Calculated properties

Cu2S (100)/RbLaO2 (10-14) / r2SCAN+rVV10 / ideal work of separation: 0.728 J/m2 / shortest interfacial contact distance: 1.81 Å / interfacial dipole shift: 2.01 eV
Pnma SrIn2O4(101) on P63mc ZnO(10-10) / r2SCAN+rVV10 / ideal work of separation: 1.32 J/m2 / shortest interfacial contact distance: 2.00 Å / interfacial dipole shift: -1.00 eV
Pt (100)/PrOBr (001) / r2SCAN+rVV10 (remark: this method failed a lab check: work of separation) / ideal work of separation: 0.566 J/m2
Fm-3m ThSe(100) on Pnma MgB4(001) / r2SCAN+rVV10 (remark: this method failed a lab check: work of separation) / ideal work of separation: 2.19 J/m2
I4/mcm CuAl2(110) on Fd-3m LaRu2(111) / r2SCAN+rVV10 / ideal work of separation: 3.61 J/m2 / shortest interfacial contact distance: 2.42 Å / contact potential difference V_CPD: 1.67 eV
TiO2 (101) [P42/mnm]/MgB4 (001), coincidence cell 3 / r2SCAN+rVV10 / ideal work of separation: 2.34 J/m2 / shortest interfacial contact distance: 1.47 Å / interfacial dipole shift: 1.04 eV
Au (100)/NaMgAs (001) / r2SCAN+rVV10 (remark: this method failed a lab check: work of separation) / ideal work of separation: 1.02 J/m2
Cu3TaSe4 (110)/GaAs (110) / r2SCAN+rVV10 / ideal work of separation: 0.764 J/m2 / shortest interfacial contact distance: 2.30 Å / interfacial dipole shift: -0.202 eV